Relaxed structures from a DFT study of Fe on Si's site at the perfect 60° dislocation in Si (Fd-3m)

They can include metastable forms and reference structures, such as a clean host or a free molecule. Learned potentials proposed many of the starting structures, and made any amorphous part.

The defect in the dipole's cell (FeSi575, net moment 4 μB), relaxed in r2SCAN:
576
Lattice="18.2425 -18.9558 -1.0481 21.6862 18.9558 0.6063 0 0 15.3992" pbc="T T T"
Si 23.821 -0.401 -0.191
Si 25.96 0.445 -0.209
Si 17.622 -2.762 -0.062
Si 19.824 -16.201 0.01
Si 22.109 -15.402 0.022
Si 22.257 -5.927 0.048
Si 15.473 -3.598 0.005
Si 22.094 -3.561 -0.034
Si 24.298 -2.741 -0.016
Si 15.48 -15.435 0.064
Si 15.635 -13.083 0.134
Si 22.274 -13.033 0.071
Si 17.841 -12.252 0.088
Si 24.548 -12.27 0.112
Si 17.888 -9.892 0.106
Si 24.594 -9.875 0.108
Si 20.099 -9.087 0.082
Si 13.498 -6.834 0.144
Si 20.046 -6.724 0.05
Si 26.844 -6.647 0.118
Si 15.64 -5.951 0.085
Si 29.106 -3.312 0.096
Si 11.298 -3.179 0.14
Si 13.539 -9.153 0.173
Si 26.851 -9.073 0.167
Si 29.101 -5.764 0.178
Si 11.339 -9.883 0.341
Si 31.554 -2.639 0.334
Si 10.893 -0.931 0.329
Si 32.232 -0.326 0.441
Si 9.128 -6.143 0.48
Si 38.803 -0.425 0.514
Si 34.507 0.396 0.514
Si 6.913 -6.785 0.603
Si 9.144 -3.857 0.587
Si 34.947 2.731 0.727
Si 4.994 -2.746 0.755
Si 30.794 3.839 0.891
Si 33.023 6.767 0.878
Si 5.437 -0.41 0.968
Si 7.711 0.311 1.038
Si 1.15 0.412 0.975
Si 30.808 6.125 1
Si 29.049 0.908 1.137
Si 8.401 2.62 1.133
Si 28.597 9.865 1.139
Si 28.64 3.156 1.333
Si 10.842 3.29 1.342
Si 10.841 5.743 1.298
Si 26.438 6.814 1.334
Si 13.091 9.051 1.322
Si 26.398 9.134 1.306
Si 24.303 13.067 1.349
Si 17.675 5.912 1.433
Si 24.295 5.936 1.393
Si 13.096 6.628 1.365
Si 19.886 6.709 1.431
Si 19.835 9.073 1.401
Si 15.344 9.861 1.377
Si 22.046 9.879 1.375
Si 22.097 12.238 1.396
Si 15.391 12.257 1.371
Si 17.667 13.02 1.415
Si 24.462 15.419 1.419
Si 15.62 2.725 1.495
Si 22.308 2.747 1.539
Si 17.828 3.547 1.514
Si 24.459 3.583 1.47
Si 17.854 15.387 1.473
Si 20.133 16.187 1.482
Si 13.973 -0.457 1.673
Si 20.537 -0.413 1.723
Si 27.184 -0.297 1.737
Si 16.111 0.388 1.661
Si 22.715 0.404 1.729
Si 18.757 -15.4 1.945
Si 18.75 -3.569 1.88
Si 25.544 -3.498 1.932
Si 14.372 -2.807 1.924
Si 20.933 -2.761 1.87
Si 16.52 -16.239 1.969
Si 18.929 -13.039 2.002
Si 21.168 -12.238 1.997
Si 21.22 -9.87 2.006
Si 16.794 -9.1 2.036
Si 23.458 -9.08 2.023
Si 16.736 -6.746 2.011
Si 23.42 -6.699 1.984
Si 18.92 -5.93 1.967
Si 25.656 -5.884 2.021
Si 12.361 -3.909 2.045
Si 27.787 -2.611 1.972
Si 14.574 -12.265 2.067
Si 14.61 -9.927 2.095
Si 27.974 -9.919 2.112
Si 30.229 -6.617 2.137
Si 12.434 -6.191 2.121
Si 32.52 -5.88 2.244
Si 10.235 -9.165 2.304
Si 32.639 -3.493 2.28
Si 34.991 -2.763 2.347
Si 31.17 0.706 2.262
Si 10.229 -6.865 2.366
Si 35.502 -0.431 2.437
Si 8.127 -2.951 2.546
Si 37.771 0.38 2.455
Si 5.866 -5.964 2.551
Si 5.942 -3.638 2.649
Si 33.953 3.611 2.669
Si 10.847 -0.898 2.774
Si 31.749 2.932 2.759
Si 34.054 5.941 2.774
Si 2.195 -0.397 2.9
Si 4.481 0.406 2.937
Si 8.569 -0.669 2.958
Si 4.955 2.743 2.995
Si 29.716 6.826 2.975
Si 29.697 9.128 3.036
Si 7.301 3.466 3.06
Si 7.421 5.858 3.094
Si 27.55 6.044 3.24
Si 9.709 6.601 3.198
Si 11.964 9.904 3.223
Si 25.309 9.934 3.225
Si 12.149 2.625 3.323
Si 14.286 5.874 3.31
Si 16.52 6.692 3.346
Si 23.188 6.73 3.314
Si 16.481 9.072 3.311
Si 23.135 9.084 3.292
Si 18.721 9.859 3.327
Si 18.774 12.227 3.338
Si 25.346 12.26 3.259
Si 21.015 13.028 3.332
Si 25.559 2.794 3.411
Si 14.396 3.492 3.386
Si 21.173 3.557 3.444
Si 27.648 3.718 3.366
Si 21.005 5.916 3.361
Si 21.2 15.389 3.395
Si 23.441 16.22 3.374
Si 12.689 0.306 3.502
Si 18.99 2.748 3.46
Si 17.218 -0.424 3.627
Si 19.381 0.401 3.619
Si 23.926 -0.391 3.676
Si 26.095 0.483 3.671
Si 15.481 -3.603 3.849
Si 22.109 -3.554 3.812
Si 17.627 -2.767 3.793
Si 24.327 -2.739 3.832
Si 19.822 -16.197 3.86
Si 15.464 -15.434 3.901
Si 22.104 -15.394 3.871
Si 22.272 -13.028 3.92
Si 17.839 -12.253 3.935
Si 20.101 -9.086 3.93
Si 20.05 -6.72 3.896
Si 15.638 -5.958 3.94
Si 22.264 -5.922 3.897
Si 11.22 -2.999 3.854
Si 15.629 -13.08 3.972
Si 24.546 -12.265 3.959
Si 17.888 -9.892 3.954
Si 24.593 -9.872 3.957
Si 26.85 -9.073 4.017
Si 13.511 -6.875 4.048
Si 26.839 -6.647 3.972
Si 29.091 -5.76 4.037
Si 29.082 -3.312 3.979
Si 13.542 -9.185 4.053
Si 11.336 -9.908 4.197
Si 31.507 -2.642 4.191
Si 32.057 -0.305 4.207
Si 9.137 -6.097 4.318
Si 34.403 0.406 4.326
Si 6.923 -6.758 4.445
Si 9.136 -3.799 4.412
Si 38.807 -0.431 4.367
Si 5.022 -2.747 4.622
Si 34.921 2.731 4.561
Si 33.013 6.74 4.736
Si 1.135 0.417 4.818
Si 30.801 3.78 4.768
Si 5.541 -0.422 4.859
Si 30.799 6.079 4.862
Si 7.883 0.291 4.975
Si 8.435 2.627 4.994
Si 28.6 9.89 4.983
Si 26.426 6.855 5.129
Si 26.394 9.166 5.127
Si 10.858 3.3 5.201
Si 10.848 5.751 5.152
Si 24.293 5.947 5.234
Si 13.098 6.639 5.213
Si 13.087 9.066 5.17
Si 15.344 9.863 5.228
Si 22.048 9.877 5.227
Si 22.099 12.238 5.248
Si 15.39 12.256 5.228
Si 24.31 13.063 5.21
Si 15.611 2.723 5.343
Si 28.716 2.979 5.323
Si 24.444 3.594 5.317
Si 17.672 5.908 5.285
Si 19.886 6.705 5.284
Si 19.836 9.071 5.253
Si 17.665 13.016 5.265
Si 17.835 15.383 5.316
Si 24.482 15.417 5.283
Si 20.12 16.184 5.325
Si 22.299 2.753 5.38
Si 17.825 3.54 5.365
Si 13.841 -0.503 5.496
Si 16.008 0.375 5.497
Si 22.708 0.409 5.541
Si 20.545 -0.414 5.552
Si 18.753 -3.573 5.728
Si 20.934 -2.762 5.711
Si 27.244 -0.318 5.673
Si 16.505 -16.235 5.812
Si 18.748 -15.404 5.794
Si 21.165 -12.241 5.848
Si 23.417 -6.703 5.837
Si 18.929 -5.931 5.817
Si 12.289 -3.74 5.808
Si 25.538 -3.506 5.797
Si 14.374 -2.811 5.761
Si 18.924 -13.042 5.852
Si 14.592 -12.278 5.922
Si 21.217 -9.872 5.857
Si 16.799 -9.097 5.887
Si 23.456 -9.084 5.874
Si 16.745 -6.742 5.861
Si 12.386 -6.065 5.937
Si 25.652 -5.889 5.879
Si 27.786 -2.637 5.868
Si 14.628 -9.952 5.955
Si 27.975 -9.912 5.964
Si 30.224 -6.603 5.999
Si 10.239 -9.147 6.144
Si 32.516 -5.867 6.096
Si 32.633 -3.476 6.137
Si 10.22 -6.844 6.205
Si 34.985 -2.757 6.193
Si 31.369 0.649 6.226
Si 35.46 -0.419 6.25
Si 37.75 0.383 6.286
Si 5.883 -5.959 6.407
Si 8.189 -2.95 6.42
Si 29.09 0.879 6.408
Si 5.986 -3.629 6.513
Si 33.997 3.619 6.534
Si 31.811 2.932 6.634
Si 34.071 5.946 6.63
Si 2.175 -0.394 6.728
Si 4.442 0.418 6.745
Si 4.954 2.749 6.836
Si 29.707 6.847 6.814
Si 8.771 -0.726 6.915
Si 7.301 3.482 6.9
Si 7.42 5.869 6.939
Si 29.7 9.146 6.876
Si 9.709 6.609 7.047
Si 27.573 3.89 7.132
Si 27.502 6.172 7.057
Si 23.142 9.084 7.144
Si 11.963 9.913 7.077
Si 25.327 9.909 7.085
Si 25.364 12.246 7.115
Si 12.152 2.594 7.181
Si 25.55 2.807 7.242
Si 14.393 3.483 7.237
Si 14.282 5.869 7.158
Si 21.013 5.915 7.212
Si 16.516 6.688 7.196
Si 23.198 6.731 7.166
Si 16.478 9.069 7.161
Si 18.717 9.857 7.176
Si 18.769 12.225 7.188
Si 21.01 13.025 7.18
Si 21.191 15.386 7.236
Si 23.426 16.224 7.212
Si 18.994 2.747 7.31
Si 21.179 3.554 7.297
Si 17.217 -0.42 7.444
Si 12.752 0.28 7.425
Si 19.394 0.399 7.45
Si 23.812 -0.4 7.508
Si 25.942 0.467 7.483
Si 17.622 -2.762 7.635
Si 19.824 -16.201 7.708
Si 22.109 -15.402 7.721
Si 20.047 -6.723 7.749
Si 22.258 -5.926 7.749
Si 15.473 -3.598 7.704
Si 22.088 -3.56 7.657
Si 24.289 -2.74 7.674
Si 15.479 -15.435 7.765
Si 15.635 -13.084 7.834
Si 22.274 -13.033 7.771
Si 17.84 -12.252 7.787
Si 24.548 -12.268 7.812
Si 17.888 -9.892 7.805
Si 24.595 -9.873 7.81
Si 20.099 -9.087 7.781
Si 13.498 -6.835 7.843
Si 26.843 -6.643 7.829
Si 15.64 -5.951 7.785
Si 11.298 -3.179 7.84
Si 13.539 -9.153 7.873
Si 26.851 -9.07 7.871
Si 29.095 -5.749 7.91
Si 29.082 -3.294 7.889
Si 11.339 -9.884 8.041
Si 10.893 -0.931 8.03
Si 31.539 -2.637 8.076
Si 9.128 -6.143 8.18
Si 38.802 -0.425 8.209
Si 32.226 -0.326 8.151
Si 34.503 0.395 8.22
Si 6.913 -6.785 8.303
Si 9.144 -3.857 8.287
Si 34.946 2.73 8.428
Si 4.995 -2.746 8.454
Si 30.793 3.838 8.593
Si 33.023 6.767 8.578
Si 5.438 -0.41 8.667
Si 7.712 0.311 8.737
Si 1.15 0.412 8.671
Si 30.808 6.124 8.7
Si 8.401 2.62 8.832
Si 28.597 9.865 8.839
Si 29.04 0.904 8.856
Si 28.639 3.154 9.035
Si 10.842 3.291 9.041
Si 10.841 5.745 8.996
Si 26.437 6.816 9.035
Si 13.088 9.059 9.016
Si 26.397 9.135 9.007
Si 24.303 13.067 9.047
Si 17.675 5.912 9.132
Si 24.293 5.939 9.093
Si 13.095 6.633 9.059
Si 19.887 6.709 9.129
Si 19.835 9.073 9.1
Si 15.342 9.865 9.076
Si 22.047 9.877 9.074
Si 22.097 12.237 9.094
Si 15.386 12.261 9.081
Si 17.664 13.021 9.114
Si 24.462 15.419 9.117
Si 15.621 2.725 9.194
Si 22.306 2.749 9.238
Si 17.83 3.546 9.213
Si 24.456 3.587 9.169
Si 17.846 15.389 9.159
Si 20.129 16.187 9.171
Si 13.974 -0.457 9.373
Si 20.533 -0.412 9.423
Si 27.146 -0.277 9.42
Si 16.113 0.388 9.361
Si 22.709 0.407 9.427
Si 18.759 -15.4 9.644
Si 18.748 -3.569 9.577
Si 25.514 -3.49 9.624
Si 14.374 -2.808 9.623
Si 20.931 -2.761 9.564
Si 16.524 -16.238 9.667
Si 18.929 -13.039 9.701
Si 21.168 -12.238 9.696
Si 21.219 -9.87 9.706
Si 16.794 -9.099 9.736
Si 23.456 -9.08 9.724
Si 16.736 -6.745 9.71
Si 23.422 -6.698 9.686
Si 18.92 -5.929 9.666
Si 25.655 -5.878 9.73
Si 12.362 -3.909 9.745
Si 27.708 -2.561 9.731
Si 14.574 -12.264 9.766
Si 14.61 -9.927 9.794
Si 27.976 -9.92 9.814
Si 12.434 -6.191 9.821
Si 30.224 -6.62 9.861
Si 10.236 -9.165 10.004
Si 32.516 -5.869 9.955
Si 32.664 -3.481 10.008
Si 35.008 -2.763 10.042
Si 31.17 0.699 9.98
Si 10.229 -6.865 10.066
Si 35.513 -0.43 10.137
Si 8.127 -2.95 10.246
Si 37.778 0.38 10.152
Si 5.865 -5.964 10.251
Si 5.941 -3.637 10.348
Si 33.954 3.611 10.371
Si 10.847 -0.898 10.475
Si 31.749 2.928 10.458
Si 34.054 5.941 10.474
Si 2.193 -0.398 10.597
Si 4.48 0.405 10.635
Si 8.569 -0.669 10.658
Si 4.954 2.743 10.694
Si 29.715 6.826 10.674
Si 29.697 9.128 10.735
Si 7.3 3.465 10.759
Si 7.42 5.857 10.793
Si 27.549 6.045 10.941
Si 9.709 6.6 10.898
Si 11.966 9.902 10.922
Si 25.308 9.935 10.925
Si 12.149 2.625 11.022
Si 14.286 5.876 11.006
Si 16.52 6.692 11.044
Si 23.188 6.729 11.017
Si 16.481 9.072 11.01
Si 23.135 9.084 10.994
Si 18.72 9.859 11.025
Si 18.774 12.228 11.036
Si 25.345 12.261 10.959
Si 21.015 13.028 11.03
Si 25.553 2.802 11.112
Si 14.396 3.494 11.084
Si 21.173 3.559 11.144
Si 27.646 3.719 11.067
Si 21.004 5.917 11.061
Si 21.196 15.389 11.088
Si 23.439 16.22 11.07
Si 12.69 0.306 11.201
Si 18.99 2.748 11.16
Si 17.219 -0.424 11.329
Si 19.382 0.4 11.32
Si 23.917 -0.388 11.375
Si 26.082 0.495 11.369
Si 15.484 -3.603 11.549
Si 22.095 -3.553 11.512
Si 17.63 -2.767 11.493
Si 24.305 -2.738 11.528
Si 19.822 -16.199 11.559
Si 15.474 -15.427 11.6
Si 22.103 -15.398 11.57
Si 22.269 -13.033 11.62
Si 17.842 -12.251 11.635
Si 20.101 -9.085 11.629
Si 20.049 -6.72 11.596
Si 15.639 -5.958 11.64
Si 22.261 -5.921 11.596
Fe 29.149 -3.303 11.632
Si 11.221 -2.999 11.554
Si 15.633 -13.075 11.672
Si 24.541 -12.272 11.658
Si 17.889 -9.89 11.654
Si 24.587 -9.882 11.657
Si 26.838 -9.085 11.717
Si 13.511 -6.875 11.748
Si 26.843 -6.666 11.673
Si 13.542 -9.185 11.752
Si 29.079 -5.775 11.764
Si 11.336 -9.908 11.896
Si 31.551 -2.618 11.922
Si 32.114 -0.307 11.91
Si 9.137 -6.097 12.017
Si 34.43 0.425 12.028
Si 6.923 -6.758 12.144
Si 9.136 -3.799 12.111
Si 38.811 -0.431 12.066
Si 5.019 -2.747 12.321
Si 34.936 2.742 12.261
Si 33.013 6.739 12.435
Si 1.137 0.416 12.517
Si 30.801 3.779 12.466
Si 5.538 -0.422 12.558
Si 30.799 6.077 12.562
Si 7.881 0.29 12.674
Si 8.434 2.626 12.693
Si 28.599 9.89 12.683
Si 26.425 6.856 12.83
Si 26.394 9.167 12.827
Si 10.857 3.299 12.9
Si 10.848 5.749 12.851
Si 24.294 5.946 12.937
Si 13.099 6.635 12.911
Si 13.09 9.059 12.868
Si 15.345 9.861 12.927
Si 22.047 9.878 12.927
Si 22.098 12.239 12.947
Si 15.394 12.253 12.927
Si 24.309 13.063 12.909
Si 15.61 2.725 13.042
Si 28.717 2.973 13.02
Si 24.445 3.591 13.024
Si 17.672 5.908 12.984
Si 19.885 6.707 12.983
Si 19.835 9.072 12.952
Si 17.668 13.016 12.964
Si 17.847 15.382 13.014
Si 24.477 15.418 12.982
Si 20.126 16.184 13.023
Si 22.298 2.755 13.082
Si 17.826 3.541 13.064
Si 13.842 -0.502 13.196
Si 16.009 0.376 13.197
Si 22.708 0.411 13.244
Si 20.546 -0.413 13.255
Si 18.754 -3.572 13.432
Si 20.934 -2.761 13.417
Si 27.242 -0.324 13.356
Si 16.509 -16.233 13.512
Si 18.751 -15.403 13.494
Si 21.164 -12.242 13.548
Si 23.414 -6.706 13.536
Si 18.928 -5.931 13.517
Si 12.29 -3.74 13.508
Si 25.515 -3.51 13.489
Si 14.376 -2.811 13.461
Si 27.744 -2.647 13.512
Si 18.925 -13.043 13.552
Si 14.593 -12.277 13.622
Si 21.215 -9.874 13.556
Si 16.8 -9.097 13.586
Si 23.453 -9.087 13.573
Si 16.745 -6.742 13.561
Si 12.386 -6.065 13.637
Si 25.648 -5.895 13.57
Si 14.628 -9.951 13.655
Si 27.976 -9.918 13.661
Si 30.236 -6.637 13.683
Si 10.239 -9.147 13.844
Si 32.521 -5.865 13.79
Si 32.69 -3.472 13.821
Si 10.22 -6.844 13.904
Si 35.018 -2.759 13.903
Si 35.476 -0.418 13.95
Si 31.383 0.651 13.913
Si 37.759 0.384 13.988
Si 5.882 -5.959 14.106
Si 8.188 -2.95 14.12
Si 29.098 0.865 14.089
Si 5.985 -3.629 14.213
Si 34 3.622 14.232
Si 31.813 2.932 14.332
Si 34.072 5.947 14.33
Si 2.173 -0.394 14.429
Si 4.441 0.417 14.446
Si 4.953 2.748 14.536
Si 29.707 6.846 14.513
Si 8.77 -0.726 14.615
Si 7.3 3.48 14.6
Si 7.419 5.866 14.638
Si 29.7 9.146 14.575
Si 9.709 6.606 14.747
Si 27.575 3.885 14.828
Si 27.502 6.169 14.756
Si 23.141 9.085 14.845
Si 11.971 9.894 14.781
Si 25.326 9.91 14.785
Si 25.363 12.247 14.815
Si 12.151 2.594 14.88
Si 25.557 2.796 14.948
Si 14.392 3.484 14.937
Si 14.282 5.868 14.859
Si 21.013 5.916 14.913
Si 16.516 6.687 14.896
Si 23.197 6.731 14.868
Si 16.479 9.067 14.86
Si 18.717 9.857 14.876
Si 18.772 12.225 14.887
Si 21.01 13.026 14.881
Si 21.189 15.386 14.939
Si 23.424 16.224 14.914
Si 18.994 2.748 15.011
Si 21.179 3.555 14.998
Si 17.218 -0.419 15.145
Si 12.752 0.28 15.124
Si 19.394 0.4 15.151
